First-principles data

- OH⁻-mediated Si–N bond breaking in the SiF₃-N(SiH₃)₂ cluster model of silicon nitride in water, 1 further explicit water, etchant at 1 mol/L, associative path: ωB97M-V/SMD//B3LYP-D4 (remark: this method missed its lab check; with so few waters the separated reactants lie too high, so the etchant seems too reactive) ΔGRC relative to isolated reactants (T = 25 °C) 28.4 kJ/mol, Gibbs energy of the addition intermediate at 25 °C measured from the isolated reactants -110.1 kJ/mol, G_rel of the second TS (Si–N bond rupture with 2 H transfers, 25 °C, isolated reactants = 0) -13.9 kJ/mol, relative Gibbs energy of the post-reaction complex (25 °C, separated reactants as zero) -124.4 kJ/mol
- amorphous oxide of Ga and Zn in the atomic ratio 1:2, O atom (bonded to 2 Ga and 2 Zn; 2.79 Å from the defect) at an O vacancy holding one H (charge +1; as H on metal; the missing O was bonded to 1 Ga and 2 Zn; nearest metals Ga at 1.7 Å, Zn at 2.0 Å, Zn at 2.1 Å, Ga at 3.0 Å and Zn at 3.4 Å): HSE06 on r2SCAN geometries (remark: such values missed their lab check; a learned potential made the glass) C_Q(¹⁷O) 2.66 MHz
- H₂/m-HfO₂(001) (clean surface), coverage 0.95 per nm², intact: r2SCAN+rVV10 (remark: the surface is metastable, as it has a lower form) shortest bond from adsorbate H to surface Hf 2.43 Å, maximum change in H–H bond length upon adsorption 0.020 Å
- Cs single atom on defective free-standing 1H-WS₂ monolayer with a four-atom vacancy (1 W + 3 neighbouring S) cut from the upper side, where it lands from above: r2SCAN+rVV10 QTAIM charge of Cs 0.88 e, Hirshfeld magnetic moment of Cs 0.01 μB, total spin magnetic moment 1 μB, distance of closest approach between Cs and S atoms 3.56 Å, distance of closest approach between Cs and W atoms 4.03 Å
- 3C-SiC (F-43m), Ag on Si's site, 3C polytype, charge 0, spin 3/2, about Td symmetry, nucleus: Si with 4 C at 1.89 Å, 5.34 Å from the atom with the most spin, mean of 12 alike: DD-PBE0 on HSE06 geometries (remark: the isotropic part lacks core polarization) isotropic HFCC of ²⁹Si 0.47 MHz, b(²⁹Si) (A∥ = a + 2b) -0.05 MHz
- initially bare cubic TaN(100), after replacing 5.2 N per nm² by 3 Cl each, removal of one surface atom as Ta(g), 0.77 nm² cell: RPBE//r2SCAN+rVV10 (remark: not checked against measurements; a rebuilt layer, which a real surface needn't reach; an upper bound; r2SCAN+rVV10's magnetism here may be an artefact; the slab may be too thin; the starting surface has a lower form) energy required for removal at the least strongly held site found, any ligands being taken from the surface 8.47 eV
- ZnSe (F4̄3m), substitutional Cu on the Zn site at the Zn-core 30° Shockley partial, Burgers vector 1/6⟨112⟩, line along ⟨110⟩, glide plane (111), core structure: glide set, unreconstructed, one defect per 16.0 Å of line: HSE06 on r2SCAN geometries (remark: the same calculation in r2SCAN missed its lab check in Si; includes the potential of a charged line, which depends on the cell) defect–dislocation interaction energy, attraction counted as positive, Fermi energy 0.62 eV above the valence band edge 0.89 eV, defect–dislocation interaction energy, attraction counted as positive, Fermi energy 2 eV above the valence band edge 0.91 eV
- reaction [Ti(C₃H₃O₄)₂(OH)₂(H₂O)](aq) ⇌ [Ti(C₃H₂O₄)₂(OH)(H₂O)]⁻(aq) + H₂O + H⁺(aq), ligand, in any protonation state: malonate: PBE0-D3(BJ)/SMD//B3LYP-D4 with 12 explicit outer waters (remark: the same calculation in ωB97M-V/SMD missed its lab check; the method's mean absolute error on like measurements is 2.2 log units) acidity constant pK_a at 25 °C -2.7
- F-43m CdTe containing 4.5×10²⁰ cm⁻³ of N_Te defects (3.12% of Te sites), periodic array of neutral dopants, at the undoped r2SCAN+rVV10 lattice, no spin-orbit coupling: r2SCAN (remark: not checked against measurements) host-core-aligned shift of the valence band maximum (VBM) with doping 0.002 eV, spectral weight retained by the valence band edge 95 %, percentage contribution of nitrogen to the valence band maximum (VBM) 2.1 %, change in CBM energy due to doping, with the host atom cores as reference -0.217 eV, Bloch character retained by the conduction band edge 86 %, N contribution to the conduction band minimum 2.9 %
- cleavage of the Si–N bond of the silicon nitride cluster model Si(OH)₃-NHSiH₃ by H₃PO₄ in aqueous solution, no further explicit waters, etchant at 1 mol/L, associative path: r2SCAN-D4/SMD//B3LYP-D4 (remark: this method missed its lab check; the change with temperature is unreliable; ωB97M-V's Si-N barriers are far below those from measured etch rates) log10 of the per-bond transition state theory rate in s⁻¹ at 80 °C in 1 M etchant 7.8, log10 of the per-bond transition state theory rate in s⁻¹ at 160 °C in 1 M etchant 7.0
- amorphous SiO2 with 4.1 OH per nm², surface O atom (bonded to Si, and to Al of the adsorbate; 0.7 Å below the adsorbate-free surface's top heavy atom; one of 2 alike) beside the adsorbed product of the step O-H* + (O)2AlMe* → (O)3Al* + CH4 (earlier: AlMe3 monomer binds at O-H and loses Me as CH4, then the grafted group loses Me as CH4 to another O-H), coverage 0.69 per nm²: r2SCAN on r2SCAN+rVV10 geometries (remark: one small patch, and a learned potential made the glass; the surface is metastable, as it has a lower form; the product may have lower forms) Bader effective charge of oxygen in the ground state -1.61 e, Q_Bader of O (final state, incl. core-hole charge) -0.88 e, peak-to-peak variation of the initial-state oxygen 1s shift among like atoms 0.14 eV
- gas-phase conversion of the N,N'-dimethylacetamidinate complex Rh(Me-amd)(CO)₂ to RhH(Me-amd)(CH₃O)(CO)₂ by oxidative addition of CH₃OH, Me-amd: N,N'-dimethylacetamidinate: PW6B95-D3(BJ)//ωB97X-D3(BJ) (remark: the same calculation in ωB97M-V missed its lab check on transition metals' reaction enthalpies; a species has a lower, rearranged form) H(products) − H(reactants) at 298 K 94.0 kJ/mol
- a shorted capacitor of polar (Pca21) Hf0.5Zr0.5O2 (111) between Rh(111) electrodes, 6 cation planes thick, ordered alloy, fcc Rh strained to fit the film, abrupt single-domain model, polarization counted from cubic fluorite, with 1/2 O added and 1/2 H added for each outermost cation at its top interface, polarized away from the top interface: TASK on r2SCAN+rVV10 geometries (remark: not checked against measurements) ΔΦBn (top interface, vs. stoichiometric interface) 0.23 eV
- solute W atom at the [11̄0] symmetric tilt CSL boundary Σ19(331) in FCC Cu, one solute atom per 1.11 nm²: r2SCAN (remark: only its sign was checked against measurements) change in ideal work of separation per segregant atom, Rice-Wang thermodynamic model, segregant at its most favourable site on either fracture surface (negative if embrittling) 0.20 eV, ΔW_sep (solute at its lowest-energy fracture-surface site) 0.03 J/m2
- BN (F4̄3m), B-site Ti at a perfect (undissociated) screw dislocation, Burgers vector 1/2⟨110⟩, line along ⟨110⟩, lowest core structure found, one defect per 10.2 Å of line: r2SCAN (remark: this method missed its lab check in Si) Eb to the dislocation (q = +1, Eb > 0 attractive) 2.35 eV, Eb to the dislocation (q = 0, Eb > 0 attractive) 2.70 eV
- amorphous Ga-Zn oxide (Ga:Zn = 5:1), O atom (neighbours Ga at 1.81 Å (which has 4 O), Ga at 1.89 Å (5 O), Ga at 2.02 Å (5 O)), defect-free, quenched sample 1, 1 eV broadening, energy scale calibrated to ZnO's measured peak: LAK with a full core hole on r2SCAN geometries (remark: such values missed their lab check; a learned potential made the glass) O K-edge onset energy (σ = 0.25 Mb) 532.77 eV, centre of gravity of the oxygen K-edge X-ray absorption spectrum over 528–548 eV 538.95 eV, oxygen K-edge absorption peak energy (1st of 2 peaks) 534.6 eV, O K-edge NEXAFS peak energy (2nd peak out of 2) 547.4 eV